When substitutional As on the Ge site (AsGe) (site 1 of 3) in hexagonal ordered Ge0.75Si0.25 [P-6m2] (sublattice concentration 1/24) is calculated with r2SCAN, the unit cell dimension a is 3.961 angstrom, the c is 13.02 angstrom, the mean dopant-site bond length (CN = 4) is 2.478 angstrom and the atomic volume change ΔΩ/Ω0 is 0.362 %. When cubic ordered Ba0.25Sr0.75 [Fm-3m] is calculated with PET-MAD-S 1.6 (machine-learned potential), the mean atomic volume is 57.5 Å3/atom.